Simulation summary

calcium phosphide CaP₄ (space group P2₁/c, no. 14), (102̄) face, top layer P, then P and Ca by r²SCAN → mean tensile surface stress (τ_11 + τ_22)/2 -0.1 N/m
CuAlSeS (space group I212121), S on Se's site, in the growth that favours it most by r²SCAN with HSE06 band edges → formation energy at the VBM for charge state 0 0.02 eV, formation energy at the VBM for charge state -1 3.12 eV, formation energy at the VBM for charge state -2 5.45 eV